Simulation summary

r2SCAN+rVV10 predicts that a substrate-free HfO2 film with a thickness of 6 cation layers, cut parallel to the (100) plane of the polar Pca21 crystal (polar axis [001], bare (1×2) slab, 2 Lu on Hf sites and 1 oxygen vacancy per 51 Å², dopants in the topmost cation layer) (remark: not checked against measurements; the doped film is only metastable; the k-mesh can miss a band edge; 4f levels left out) has an ionisation energy I for the face near the dopant sites of 6.97 eV, a far-side ionization potential (IP) of 7.67 eV, an electron affinity of the surface near the dopants of 3.12 eV, a surface electron affinity on the side of the slab furthest from the dopant atoms of 3.82 eV and a calculated band-gap energy (counting any surface states) of 3.9 eV.

transition-state theory on RPBE//r2SCAN+rVV10 gives the etch step *PH + HCl(g) → Cl (on 1 In) + *PH-H (HCl splitting its H-Cl bond; once the site has reacted with 1 HCl) on bare InP(110) (1.47 nm² cell) (remark: not checked against measurements; a barrierless path may exist) a log10 of the reaction rate per free site in s⁻¹ from the gas phase at 1 Torr and 250 °C of -1.0, a log10 of the reaction rate per free site in s⁻¹ from the gas phase at 1 Torr and 600 °C of 0.7, a log10(k/s⁻¹) for barrier crossing from the adsorbed state at 25 °C of 0.5, a log10(k/s⁻¹) for barrier crossing from the adsorbed state at 250 °C of 6.0 and a log10(k/s⁻¹) for barrier crossing from the adsorbed state at 600 °C of 8.9.

HSE06 ΔSCF on r2SCAN+rVV10 geometries gives an O atom (bonded to C) of intact adsorbed CO2 on aminated m-HfO2(001) with 3.8 bridging NH2/nm² and 3.8 bridging OH/nm² (areal coverage of 0.95 per square nanometer) (remark: its lab check passed, but had no case like this; the surface is metastable, as it has a lower form; at best metastable, as a reacted form is lower) an O 1s binding energy (referenced to the vacuum level of the adsorbate-free surface, calibrated to one measured line) of 535.66 eV and a XPS chemical shift of O 1s from the substrate component of 0.96 eV.

r2SCAN+rVV10 predicts that the band of the bend of CH bonded to two C and Ru (mixed with the C-C stretch of CH bonded to two C and Ru; the highest in wavenumber of 6 such; 2 modes per cell) at the reacting site before the step O-Ru(C5H5)(CO)2* + H2O → O-Ru(OH)(CO)2* + CpH (earlier: RuCpEt(CO)2 binds at O-H and loses Et as C2H6) on α-cristobalite SiO2(101) with a single-silanol density of 4.9 nm⁻² (1.6 nm² per periodic cell) (remark: such values missed their lab check in r2SCAN+rVV10) has a harmonic band position averaged over modes with intensities as weights of 1449 cm^-1 and a harmonic wavenumber ν̃ of the deuterated analogue (D instead of H) of 1335 cm^-1.

HSE06 on r2SCAN geometries gives a Zn atom (bonded to 4 O; 3.85 Å from the defect) at an O vacancy (charge +2; the missing O was bonded to 2 Ga and 2 Zn; nearest metals Zn at 2.1 Å, Ga at 2.2 Å, Ga at 2.5 Å, Zn at 2.6 Å and Zn at 3.1 Å) in amorphous Ga-Zn-O with Ga:Zn = 1:2 (remark: such values missed their lab check; a learned potential made the glass; includes a lasting rearrangement of the glass) a C_Q (e²qQ/h) of ⁶⁷Zn of 23.7 MHz.

rev-vdW-DF2 predicts that Pt in place of one Mo atom 4.6 Å below the Si-terminated hexagonal MoSi2(10-11) surface has a signed vertical distance of Pt above the clean slab's top atoms of -4.66 angstrom, an off-site relaxation distance of platinum of 0.12 angstrom, a shortest d(Pt–Si) of 2.57 angstrom, a shortest d(Pt–Mo) of 3.08 angstrom, a q_Bader(Pt) of -1.06 e and a maximum host-atom displacement Δr_max of 0.20 angstrom.

RPBE on r2SCAN geometries gives vacancy-mediated Pd diffusion in HfC [Fm-3m] (Hf sublattice, paired with V_Hf, rich limits at the elemental references or the onset of spontaneous vacancy formation, other compounds not considered) (remark: the same calculation in r2SCAN missed its lab check; a lower path may be missing; diffusion in real samples may be far faster) an activation energy of diffusion with equilibrium vacancies, Hf-rich of 10.57 eV and an activation energy of diffusion with equilibrium vacancies, C-rich of 9.45 eV.

LAK with a full core hole on r2SCAN geometries predicts that an O atom (neighbours Ga at 1.99 Å (which has 5 O), Ga at 2.00 Å (5 O), In at 2.11 Å (5 O)) in amorphous 1:4:1 indium-gallium-zinc oxide (defect-free, melt-quenched sample 8, broadened by 1 eV, energy scale aligned to the experimental peak of ZnO) (remark: not checked against measurements; a learned potential made the glass) has an O K-edge σ_abs at peak 1 of 4 of 0.94 Mb, a σ_abs at O K-edge peak 2 of 4 of 0.86 Mb, an O K-edge XANES peak cross-section (peak 3 of 4) of 0.79 Mb and a cross section at the 4th of 4 maxima in the O K-edge XANES of 0.52 Mb.

r2SCAN+rVV10 predicts that the reaction Al-O + HF → Al-F + H-O of one molecule with one Al-O bond in LaAlO3 (amorphous) (at one 1.78 Å bond of the attacked AlO4 unit, selected for low transition-state energy, the leaving O bound to 3 Al and 1 La at 91°, 92° and 175° from the bond) (remark: a learned potential made the glass; the molecule falls apart with no barrier; the attacked bond doesn't fully break) has a calculated supercell band gap at Γ in the product state of 4.18 eV.

r2SCAN+rVV10 + harmonic transition-state theory on rescaled rev-vdW-DF2 geometries and vibrations gives outward diffusion of S at the Si/Ti-terminated Ti5Si3(0001) surface (2.1 S atoms/nm², from its most stable site up to 2.15 Å deep to that on the surface) (remark: not checked against measurements; the slab may have a lower magnetic state) a log10 k (k in s⁻¹) at 200 °C of -17.9, a log10 k (k in s⁻¹) at 300 °C of -12.5 and a log10 k (k in s⁻¹) at 400 °C of -8.7.

PBEsol ΔSCF on r2SCAN+rVV10 geometries predicts that a C atom (in C6H16N2Zr; bonded to 3 H and N; one of 2 alike) of the adsorbed product of the step O-H* + O-Zr(NEtMe)3* → (O)2Zr(NEtMe)2* + HNEtMe (earlier: Zr(NEtMe)4 binds at O-H and loses NEtMe as HNEtMe) on hydroxylated hexagonal La2O3(0001) (10.0 OH/nm²) (areal coverage of 0.83 per square nanometer) (remark: its lab check passed, but had no case like this; one of several forms of this termination; the surface is metastable, as it has a lower form; the product may have lower forms; a little less sure, as it converged slowly) has a C 1s binding energy (referenced to the vacuum level of the adsorbate-free surface, calibrated to one measured line) of 288.97 eV.

DFT (LDA) gives the 8-formula-unit SrZrO3 perovskite supercell with 6 Sn substituted for Zr (one quasi-random atomic arrangement, lattice vectors frozen at their stress-free values, symmetry P21/m, pseudo-cubic axes a, b, c from shortest to longest, one domain at 0 K) (remark: not checked against measurements) an effective dielectric constant along the a axis over a ±1 MV/cm field range of 19.8, an a-axis polarisation induced by a field of 1 MV/cm of 1.66 μC cm⁻² and an energy-storage density W at E = 1 MV/cm (E ∥ a) of 0.83 J/cm³.

r2SCAN ΔSCF gives an O atom (neighbours Zn at 1.92 Å (which has 4 O), Zn at 2.04 Å (4 O), Ga at 2.08 Å (4 O), In at 2.12 Å (5 O); 2.49 Å from the defect) at an O vacancy (charge 0; the missing O was bonded to 2 Ga and 2 Zn; nearest metals Ga at 1.5 Å, Ga at 1.6 Å, Zn at 2.5 Å, Zn at 2.8 Å and Zn at 3.3 Å) in amorphous 1:1:4 indium-gallium-zinc oxide (remark: not checked against measurements; a learned potential made the glass; includes a lasting rearrangement of the glass) an O 1s chemical shift in binding energy, referenced to the average of all O sites in the defect-free film of -0.01 eV.

LAK on r2SCAN geometries gives a Ga atom (bonded to 4 O; 3.49 Å from the defect) at interstitial H (charge -1; as H on metal; nearest metals Ga at 1.6 Å, Ga at 2.0 Å, Ga at 2.5 Å, Ga at 3.1 Å and Zn at 3.4 Å) in amorphous Ga-Zn-O with Ga:Zn = 2:1 (remark: such values missed their lab check; a learned potential made the glass; usually not the lowest form at this charge; the sign means little, as η is near 1) a ⁷¹Ga quadrupolar coupling constant C_Q of 15.9 MHz.

PBEsol on HSE06 geometries predicts that C incorporated on the As sublattice adjacent to a Ga-on-As antisite (C_As–Ga_As) in zinc-blende GaAs [F-43m] (charge 0, spin 1/2, about Cs symmetry, nucleus: As with 4 Ga at 2.45 to 2.47 Å, 4.02 Å from the atom with the most spin, mean of 2 alike) (remark: probably depends on the cell's size; the isotropic part lacks core polarization; in a test radical the isotropic part was over 25% off the all-electron value) has an isotropic part of the ⁷⁵As hyperfine interaction of 26.8 MHz and a ⁷⁵As anisotropic HFCC (A∥ − A_iso)/2 of 21.7 MHz.

DFT-r2SCAN gives an O atom (neighbours Zn at 1.87 Å (which has 4 O), Ga at 1.87 Å (3 O), Zn at 1.91 Å (4 O); 2.42 Å from the defect) at an O vacancy (charge 0; the missing O was bonded to 1 Ga and 3 Zn; nearest metals Ga at 1.5 Å, Zn at 1.6 Å, Zn at 2.7 Å, Zn at 2.8 Å and Zn at 3.1 Å) in amorphous Ga-Zn oxide (Ga:Zn = 1:5) (remark: not checked against measurements; a learned potential made the glass; with the core hole its sign may differ) an O 1s binding energy shift without final-state effects, relative to the O average in the defect-free film of -0.28 eV and an O 1s BE shift (initial state only, same atom, defective minus pristine) of -0.56 eV.

DFT (LDA) predicts that Hf0.5Zr0.5O2 (monoclinic, P21/c) with an Se anion-site fraction of 6.25% (fully relaxed Hf16Zr16O60Se4 supercell, one special quasi-random structure) has an εr^S (static, mean) of 21.7, a smallest principal value of εr^S (static) of 17.5, an intermediate principal value of the clamped static dielectric tensor of 23.4 and a largest eigenvalue of the static dielectric tensor at fixed strain of 24.1.

harmonic transition-state theory on rev-vdW-DF2 predicts that the reaction Ti(CH3)Cl3* → TiCl3* + CH3* on Al-terminated γ-TiAl(110) precovered with 6.6 C2H5 per nm² (slab cell with a surface area of 1.37 nm²) (remark: this method missed its lab check on clean surfaces' barriers; the surface itself rearranges; an adsorbed state may be short-lived; the barrier may be far too high, as the path may not begin at the reactant's lowest pose; the layer rearranges into a higher form than its reference, and a lower one may exist; may include a further rebuilding of the surface; may be too fast, as any rise to the separated fragments isn't counted) has a log10 of the forward rate constant in s⁻¹ at 200 °C of -22.6, a log10 of the forward rate constant in s⁻¹ at 300 °C of -17.0 and a log10 of the forward rate constant in s⁻¹ at 400 °C of -13.1.

r2SCAN with half a core hole predicts that an O atom (neighbours Zn at 1.95 Å (which has 4 O), Zn at 2.12 Å (4 O), In at 2.19 Å (5 O), In at 2.35 Å (6 O); 2.2 Å from the defect) at an O vacancy (charge +2; the missing O was bonded to 1 In and 4 Zn; nearest metals Zn at 2.0 Å, Zn at 2.1 Å, Zn at 2.3 Å, In at 2.4 Å and Zn at 3.0 Å) in amorphous In-Zn oxide (In:Zn = 1:3) (remark: such values missed their lab check; a learned potential made the glass; includes a lasting rearrangement of the glass) has an O K-edge XAS onset shift vs. the same atom in the defect-free structure of 0.04 eV and an E_centroid(with defect) − E_centroid(without defect) for the same atom's O K-edge absorption of -0.05 eV.

DFT-PBEsol gives an isolated W adatom on W(110) with in-surface Ir at a concentration of 1/4 ML (remark: not checked against measurements; the added element's arrangement is assumed) a lowest hopping diffusion barrier of 1.576 eV and an E_exch, barrier for swapping with a top-layer atom of 1.862 eV.

LAK on r2SCAN geometries gives an O atom (bonded to 2 In and 1 Ga; 3.78 Å from the defect) at interstitial H (charge -1; as H on metal; nearest metals In at 1.9 Å, In at 1.9 Å, Zn at 2.3 Å, In at 2.7 Å and Ga at 3.3 Å) in amorphous In-Ga-Zn oxide (In:Ga:Zn = 3:2:1) (remark: such values missed their lab check; a learned potential made the glass; usually not the lowest form at this charge) a ¹⁷O NMR quadrupolar coupling parameter C_Q of 5.50 MHz.

r2SCAN with a full core hole predicts that an O atom (of a hydroxyl; neighbours In at 2.20 Å (which has 6 O), In at 2.20 Å (7 O), In at 2.48 Å (6 O); H at 0.989 Å; 0.99 Å from the defect) at interstitial H (charge +1; as a hydroxyl; nearest metals In at 2.5 Å, In at 2.6 Å, Ga at 2.6 Å, In at 3.0 Å and In at 3.3 Å) in amorphous In-Ga-O with In:Ga = 2:1 (remark: such values missed their lab check; a learned potential made the glass) has an O K-edge XAS onset shift vs. the same atom in the defect-free structure of 1.89 eV and an E_centroid(with defect) − E_centroid(without defect) for the same atom's O K-edge absorption of 0.77 eV.

PBE0-D3(BJ) on r2SCAN+rVV10 geometries gives one H2 molecule in CaMgSi2O6 (amorphous) (most stable location in one simulation box, center-to-nearest-atom distance in undisturbed glass: 2.13 Å, shortest contact: H···O 2.17 Å) (remark: not checked against measurements; a learned potential made the glass; bonds of the glass change) an incorporation energy E_inc (free-gas reference, negative means bound) of 0.03 eV.

optB86b-vdW on r2SCAN geometries gives Rh on Zr's site in ZrN [Fm-3m] (rich limits set by the pure elements or spontaneous vacancies, ignoring other compounds) (remark: not checked against measurements) a solution energy of Rh under Zr-rich conditions, relative to bulk Rh of 4.24 eV and a solution energy of Rh under N-rich conditions, relative to bulk Rh of 1.43 eV.

DFT-r2SCAN gives AlAs [F-43m] (shear plane (110), shear direction [1-10], remaining stresses zero) a change in volume when sheared to 1.4% strain of 0.0 %, a change in volume when sheared to 3.5% strain of 0.0 %, a change in volume when sheared to 7% strain of -0.1 %, a change in volume when sheared to 10.5% strain of -0.3 %, a change in volume when sheared to 14% strain of -0.6 % and a change in volume when sheared to 17.5% strain of -1.0 %.

PBEsol on HSE06 geometries gives Zn incorporated on the Al sublattice (Zn_Al) in wurtzite AlN [P6_3mc] (charge 0, spin 1/2, about C3v symmetry, nucleus: N with 3 Al at 1.85 to 1.89 Å and 1 Zn at 1.97 Å, 3.3 Å from the atom with the most spin, mean of 3 alike) an isotropic ¹⁴N hfcc of 1.25 MHz, a ¹⁴N dipolar HFCC A_dip (A∥ = A_iso + 2A_dip) of 2.98 MHz, an e²Qq/h (¹⁴N) of 0.90 MHz and a Voronoi spin population of the atom of 0.058 electrons.

rev-vdW-DF2 predicts that a 5-layer stack of BN in Ab Bc Ca Ab Ba stacking (anion positions in capital letters, lowest atomic plane first) (remark: not checked against measurements; this method probably binds layers somewhat too strongly) has an interlayer binding energy Eb per interface of 21.25 meV/Å^2.

HSE06 on r2SCAN geometries predicts that nitrogen-doped diamond (Fd-3m, 3.12% of C sites substituted, 5.5×10²¹ cm⁻³) (periodic impurity array (q = 0), undoped r2SCAN latt. params., site sym. 3m, w/o SOC) (remark: not checked against measurements; the valence band edge is ill-defined) has a calculated mean energy of the majority-spin N p level in the gap relative to the VBM of 2.39 eV, a calculated bottom of the majority-spin N p level in the gap above the valence band edge of 2.22 eV, a calculated upper edge of the majority-spin N p in-gap level relative to the VBM of 2.60 eV, an occupation of the in-gap majority-spin N p state of 100 % and a N character of the majority-spin N p level in the band gap of 27 %.

PBEsol ΔSCF on r2SCAN geometries predicts that Ag incorporated on the Cd sublattice adjacent to P incorporated on the Te sublattice (Ag_Cd–P_Te) in cubic CdTe (charge +2, atom: P with 1 Ag at 2.33 Å and 2 Te at 2.58 Å, part of the defect) (remark: such values missed their lab check, which had only other elements) has a P 2p core-level shift with respect to P_Te in the -1 charge state of 1.97 eV.

harmonic transition-state theory on optB88-vdW//rev-vdW-DF2 predicts that the reaction Mo(CH2CHCH2)4* → Mo(CH2CHCH2)3* + CH2CHCH2* on Mo(110) precovered with 11.4 H per nm² (1.75 nm² cell) (remark: the same calculation in rev-vdW-DF2 missed its lab check on clean surfaces' barriers; any barrier to entering the layer is left out; may be too fast, as any rise to the separated fragments isn't counted) has a log10 of the probability of reaction per impinging gas molecule at 300 °C, provided the layer does not block it of -0.1.

RPBE//rev-vdW-DF2 gives atomic H adsorbed on Si-terminated IrSi(011) (axes b < a < c) precovered with 10.2 H per nm² (1.57 nm² cell) (remark: the same calculation in rev-vdW-DF2 missed its lab check on clean surfaces) a ΔE_form, H2(g) reference of -0.06 eV and a shift in adsorption energy vs. the clean surface (positive if weaker) of 0.17 eV.

DFT-r2SCAN gives interstitial B at the Frank partial of vacancy type in Si [Fd-3m] (Burgers vector 1/3⟨111⟩, line along ⟨110⟩, fault plane (111), core structure: 5/7 ring, with every atom fourfold, one defect per 15.4 Å of line) (remark: not checked against measurements) a core-site defect level (0/-1) above bulk Ev of 0.33 eV and a Fermi level above the bulk VBM at which the defect in the bulk changes between charge states +1 and -1 of 0.64 eV.